{"compound": "(101)-oriented alpha-cristobalite SiO2 with 4.9 Q3 Si-OH surface sites per nm²", "system": "band of the antisymmetric Ru-C stretch of CH bonded to two C and Ru (one mode per cell) at the reacting site before the step O-Ru(EtCp)* + N2H4 → O-Ru(NHNH2)* + EtCpH (earlier: Ru(EtCp)(dmpd) binds at O-H and loses dmpd as Hdmpd; dmpd = 2,4-dimethylpentadienyl), 1.6 nm² cell", "method": "rev-vdW-DF2", "remark": "not checked against measurements; less sure, as it couples to atoms that were held", "infrared intensity (per cell, field normal to the surface) [km/mol]": 5.1}